Computed values

We ran DFT (PBEsol) on perovskite YGaO3 in Pnma and found that its mean electronic relative permittivity is 4.597 and its long-wavelength refractive index (mean over directions) is 2.144.
When BaPbZr2O6 in Imm2 is calculated with DFT (PBEsol), the mean electronic relative permittivity is 5.521, the long-wavelength refractive index (mean over directions) is 2.350 and the lowest optical phonon at the zone centre (negative if imaginary) is -27.21 cm⁻¹.
When Sr2SnO2SeS in Cm is calculated with DFT (PBEsol), the mean electronic relative permittivity is 5.653 and the long-wavelength refractive index (mean over directions) is 2.378.
We ran DFT (PBEsol) on Sc3GaInN5 in Imm2 (remark: doubtful) and found that its mean electronic relative permittivity is 10.14 and its long-wavelength refractive index (mean over directions) is 3.184.
We ran SOGGA on Li2BeZnSb2 in P-4m2 (remark: doubtful) and found that its mean electronic relative permittivity is 12.84 and its long-wavelength refractive index (mean over directions) is 3.584.
We ran DFT (PBEsol) on NaLiNb2O4 in P-6m2 (2/2 superlattice) and found that its mean electronic relative permittivity is 8.253, its mean lattice thermal conductivity at 300 K is 18.84 W/(m K), its lattice thermal conductivity across the c axis at 300 K is 26.09 W/(m K), its lattice thermal conductivity along the c axis at 300 K is 4.332 W/(m K), its mean lattice thermal conductivity at 300 K with a single isotope of each element is 19.00 W/(m K) and its long-wavelength refractive index (mean over directions) is 2.873.
When BaAl2O4 in Ama2 is calculated with DFT (LDA), the mean electronic relative permittivity is 3.057 and the long-wavelength refractive index (mean over directions) is 1.748. In the lab, BaAl2O4 (P63) shows a refractive index of 1.683 (at 589 nm).
When RbAuF4 in Immm is calculated with r²SCAN+D3(BJ)-ATM, the mean electronic relative permittivity is 2.488 and the long-wavelength refractive index (mean over directions) is 1.577.
We ran DFT (PBEsol) on Cs3NaW2O8 in P-3m1 and found that its mean electronic relative permittivity is 2.867, its long-wavelength refractive index (mean over directions) is 1.693 and its birefringence (extraordinary less ordinary index) is 0.041.
We ran r²SCAN+D4 on coesite (SiO2) (+0.5% isotropic strain within the (010) plane) and found that its mean electronic relative permittivity is 2.533 and its long-wavelength refractive index (mean over directions) is 1.591. In experiments on unstrained SiO2 (amorphous), the electronic permittivity is 2.13. In experiments on unstrained SiO2 (moganite, C2/c), the refractive index is 1.52 (at 589 nm, mean index).
We ran DFT (PBEsol) on Cd2BeZnS2Se2 in Pm and found that its mean electronic relative permittivity is 6.509 and its long-wavelength refractive index (mean over directions) is 2.551.
When SrMg2As2O8 in R-3 is calculated with DFT (PBEsol), the mean electronic relative permittivity is 3.279, the long-wavelength refractive index (mean over directions) is 1.811 and the birefringence (extraordinary less ordinary index) is -0.021.